Cs2Au4CdS4 in Ibam / HSE06@PBE / theoretical electronic band gap 3.04 eV
RuIrGeSi in P4mm, tetragonal, (001)-plane biaxial strain: -1% / PBEsol / theoretical electronic band gap 0.00 eV